formula; case; method; remark; result
H adatom on H-precovered (4.8 per nm²), Si-terminated tetragonal MoSi2(112); 1.65 nm² cell; optB88-vdW//rev-vdW-DF2; "the same calculation in rev-vdW-DF2 missed its lab check on clean surfaces; the clean surface's cell may differ in width"; change in adsorption energy from the clean surface (positive if weaker) 0.31 eV
non-crystalline GeS2; reaction Ge-S + NH3 → Ge-NH2 + H-S of one molecule with one Ge-S bond, at one 2.15 Å bond picked for a low transition state, with the attacked Ge bonded to 3 S, and the leaving S to 2 Ge at an angle of 105° to the bond; rev-vdW-DF2 on r2SCAN+rVV10 geometries; "the same calculation in r2SCAN+rVV10 missed its lab check on reaction energies; a learned potential made the glass; other bonds change too; includes a settling of the glass itself"; reaction energy (from the free gas and the empty glass, negative if favourable) -0.74 eV